First-principles data

Formula	System	Functional	Remark	Result
the reaction Si3H8* → SiH3SiH2SiH2* + H* on Si-terminated PtSi(011) (axes b < a < c) precovered with 3.8 CH2CHCH2 per nm²	1.58 nm² cell	harmonic transition-state theory on RPBE//rev-vdW-DF2	the saddle has no imaginary mode on a rigid slab	log10 of the backward rate constant in s⁻¹ (300 °C, per site at unit coverages) -3.8; log10 of the reaction probability per collision from the gas (300 °C, if the layer doesn't block it) -21.1
RuH(PF3)(a) → RuH(a) + PF3(a), RuAl(110), Al/Ru termination	-	harmonic transition-state theory on rev-vdW-DF2	this method missed its lab check on barriers; the saddle has no imaginary mode on a rigid slab	log10 of the backward rate constant in s⁻¹ (300 °C, per site at unit coverages) 12.1
reaction MoOBr* → MoBr* + O* on Si-terminated Mo3Si(110) precovered with 8.9 O per nm²	1.35 nm² cell	harmonic transition-state theory on optB88-vdW//rev-vdW-DF2	the same calculation in rev-vdW-DF2 missed its lab check on clean surfaces' barriers; the surface itself rearranges; the layer rearranges into a lower form than its reference; the layer has a lower arrangement that the search missed; the layer rearranges into a higher form than its reference, and a lower one may exist	log10 of the backward rate constant in s⁻¹ (300 °C, per site at unit coverages) 3.9
reaction WCl5* + Si* → WCl4* + SiCl* on Si-terminated tetragonal WSi2(112) precovered with 14.5 Si per nm²	1.24 nm² cell	harmonic transition-state theory on rev-vdW-DF2	this method missed its lab check on clean surfaces' barriers; the surface itself rearranges; an adsorbed state may be short-lived; the layer rearranges into a lower form than its reference; the barrier may be too high, as the path starts above the reactants' lowest state; the search may have missed a lower arrangement of the layer; the path may rise further; only an estimate, as no saddle converged; further bonds break past the saddle	log10 of the backward rate constant in s⁻¹ (300 °C, per site at unit coverages) -8.0
the reaction SiH3Cl* → SiH3* + Cl* on Ru/Si-terminated CsCl-type RuSi(110) precovered with 14.4 Si per nm²	0.97 nm² cell	harmonic transition-state theory on optB88-vdW//rev-vdW-DF2	the same calculation in rev-vdW-DF2 missed its lab check on clean surfaces' barriers; the surface itself rearranges	log10 of the backward rate constant in s⁻¹ (300 °C, per site at unit coverages) -1.3
reaction Rh(EtCp)(chd)* + O* → Rh(cyclo[CH2CHCHCHCHCH])(EtCp)* + OH* on Rh(111)	chd: 1,3-cyclohexadiene	harmonic transition-state theory on rev-vdW-DF2	this method missed its lab check on barriers; an adsorbate's ring lies on the surface, and has nearly left its metal	log10 of the backward rate constant in s⁻¹ (300 °C, per site at unit coverages) -13.3
fragmentation of surface-bound Ni(PF3)3 into Ni(PF3)2 and PF3 adsorbates on NiSi(010) (Ni and Si in the terminating layer, unit cell edges b < a < c)	-	harmonic transition-state theory on rev-vdW-DF2	this method missed its lab check on barriers	log10 of the backward rate constant in s⁻¹ (300 °C, per site at unit coverages) 6.0
reaction Si(CH3)3(N(C(CH3)(NCH(CH3)2))(CH(CH3)2))* → Si(CH3)2(N(C(CH3)(NCH(CH3)2))(CH(CH3)2))* + CH3* on Co(0001)	-	harmonic transition-state theory on RPBE//rev-vdW-DF2	-	log10 of the backward rate constant in s⁻¹ (300 °C, per site at unit coverages) -11.8; log10 of the reaction probability per collision from the gas (300 °C) -42.5
surface reaction HCOOH_ads → HCOO_ads + H_ads on Mo(110) with 2.9 × 10¹⁴ cm⁻² of preadsorbed (CH3)3CN	1.75 nm² cell	harmonic transition-state theory on RPBE//rev-vdW-DF2	-	log10 of the backward rate constant in s⁻¹ (300 °C, per site at unit coverages) -1.4
the reaction SiH3CH3* → SiH2CH3* + H* on Co/Si-terminated CoSi(100) precovered with 1.3 iPr-amd per nm²	1.56 nm² cell, iPr-amd: N,N'-diisopropylacetamidinate	harmonic transition-state theory on RPBE//rev-vdW-DF2	-	log10 of the backward rate constant in s⁻¹ (300 °C, per site at unit coverages) 8.1; log10 of the reaction probability per collision from the gas (300 °C, if the layer doesn't block it) -5.2
Pt(CH3)2(CO)2* + O* → Pt(CH2)(CH3)(CO)2* + OH* step on the (111) surface of Pt	-	harmonic transition-state theory on rev-vdW-DF2	this method missed its lab check on barriers; a bond is so stretched that an adsorbate may be little more than its pieces; a ligand is bound by another atom than usual	log10 of the backward rate constant in s⁻¹ (300 °C, per site at unit coverages) -0.7
AlH(CH3)2(ads) → Al(CH3)2(ads) + H(ads) on Al3Ti(110) (Al termination, F precoverage 15.0 nm⁻²)	1.4 nm² cell	harmonic transition-state theory on rev-vdW-DF2	this method missed its lab check on clean surfaces' barriers; the surface itself rearranges; the layer has a lower arrangement that the search missed; the saddle has no imaginary mode on a rigid slab; may include a further rebuilding of the surface	log10 of the backward rate constant in s⁻¹ (300 °C, per site at unit coverages) -1.4
the reaction Mo(NH2)(HI)I2* → Mo(NH2)I2* + HI* on Mo/N-terminated β-Mo2N(001)	-	harmonic transition-state theory on rev-vdW-DF2	this method missed its lab check on barriers; the program warned about an electronic state	log10 of the backward rate constant in s⁻¹ (300 °C, per site at unit coverages) 7.5
reaction N2* → 2 N* on Sc/Si-terminated ScSi(010) (axes c < a < b)	-	harmonic transition-state theory on rev-vdW-DF2	this method missed its lab check on barriers; a lower minimum than the products' lies just after the saddle; an earlier saddle may be higher; no saddle was found on the path	log10 of the backward rate constant in s⁻¹ (300 °C, per site at unit coverages) 1.8
the reaction Ru(C6H6)(chd)* → Ru(cyclo[CH2CHCHCHCHCH])(C6H6)* + H* on Ru(10-11)	chd: 1,3-cyclohexadiene	harmonic transition-state theory on RPBE//rev-vdW-DF2	an adsorbate's ring lies on the surface, and has nearly left its metal	log10 of the backward rate constant in s⁻¹ (300 °C, per site at unit coverages) -14.5
the reaction H2* → 2 H* on Al/Co-terminated CoAl(110) precovered with 7.7 Cl per nm²	0.91 nm² cell	harmonic transition-state theory on rev-vdW-DF2	this method missed its lab check on clean surfaces' barriers; the program warned about an electronic state	log10 of the backward rate constant in s⁻¹ (300 °C, per site at unit coverages) -4.5; log10 of the reaction probability per collision from the gas (300 °C, if the layer doesn't block it) -11.6
the reaction C2H2* → 2 CH* on Al-terminated θ-CuAl2(001) precovered with 5.5 N per nm²	1.46 nm² cell	harmonic transition-state theory on rev-vdW-DF2	this method missed its lab check on clean surfaces' barriers; the surface itself rearranges; the barrier may be too high, as the path starts above the reactants' lowest state; the layer rearranges into a higher form than its reference, and a lower one may exist	log10 of the backward rate constant in s⁻¹ (300 °C, per site at unit coverages) -6.6
N-precovered Ir(111) (5.8 × 10¹⁴ N cm⁻²): H2* → 2 H*	1.03 nm² cell	harmonic transition-state theory on RPBE//rev-vdW-DF2	the saddle is mainly another motion than the bond's breaking	log10 of the backward rate constant in s⁻¹ (300 °C, per site at unit coverages) 8.7; log10 of the reaction probability per collision from the gas (300 °C, if the layer doesn't block it) -1.6
the reaction NH3* + O* → NH2* + OH* on Si/Ti-terminated Ti5Si3(0001)	-	harmonic transition-state theory on rev-vdW-DF2	this method missed its lab check on barriers; the program warned about an electronic state	log10 of the backward rate constant in s⁻¹ (300 °C, per site at unit coverages) 3.2
loss of the acetylacetonate ligand from Al(acac)I2* giving AlI2* + acac* on Al-terminated NiAl(100)	acac: acetylacetonate	harmonic transition-state theory on optB88-vdW//rev-vdW-DF2	the same calculation in rev-vdW-DF2 missed its lab check on barriers; an adsorbate has partly split; a lower path, on which other bonds change too, may exist; only an estimate, as no saddle converged	log10 of the backward rate constant in s⁻¹ (300 °C, per site at unit coverages) 7.1
reaction MoBr4* + Si* → MoBr3* + SiBr* on Si-terminated Mo5Si3(110)	-	harmonic transition-state theory on RPBE//rev-vdW-DF2	only an estimate, as no saddle converged	log10 of the backward rate constant in s⁻¹ (300 °C, per site at unit coverages) -2.8
reaction TiO(CH3CH(CH3)O)3* → Ti(CH3CH(CH3)O)3* + O* on N/Ti-terminated TiN(100)	-	harmonic transition-state theory on optB88-vdW//rev-vdW-DF2	the same calculation in rev-vdW-DF2 missed its lab check on barriers; a lower minimum than the products' lies just after the saddle	log10 of the backward rate constant in s⁻¹ (300 °C, per site at unit coverages) 6.8
reaction HI* → H* + I* on Si-terminated MnP-type RhSi(011) (axes b < a < c) precovered with 8.8 I per nm²	1.58 nm² cell	harmonic transition-state theory on rev-vdW-DF2	this method missed its lab check on clean surfaces' barriers; the layer rearranges into a higher form than its reference, and a lower one may exist; the barrier may be too high, as the path starts above the reactants' lowest state; the barrier may be too low, as DFT didn't follow the whole path	log10 of the backward rate constant in s⁻¹ (300 °C, per site at unit coverages) 4.5
dissociation of adsorbed CH3Br into adsorbed CH3 and Br on the Hf/N-terminated HfN(100) surface	-	harmonic transition-state theory on r²SCAN+rVV10//rev-vdW-DF2	the same calculation in rev-vdW-DF2 missed its lab check on barriers; no saddle, as the path falls straight to the products; a reactant or product has no intact minimum	log10 of the backward rate constant in s⁻¹ (300 °C, per site at unit coverages) -12.6